First-principles data

With PBEsol, we obtain for ordered Sn0.25Si0.75 (R3m) (-3% uniaxial strain along [0001]) a lattice constant a of 4.060 Å, a c-axis length of 19.26 Å, a density ρ of 3.677 g/cm³, an average nearest-neighbor distance of 2.391 Å, a smallest first-neighbour distance of silicon of 2.309 Å and a longest center-to-vertex distance in the Si coordination polyhedron of 2.553 Å.
Calculations on InGa2As3 (P3m1) with LDA (remark: doubtful) yield a G_Hill of 35.37 GPa, a VRH Young's modulus of 90.23 GPa, an elastic stiffness coefficient c11 of 116.7 GPa, an elastic stiffness coefficient c12 of 45.97 GPa, an elastic stiffness coefficient c13 of 35.43 GPa and an elastic stiffness coefficient c33 of 136.7 GPa.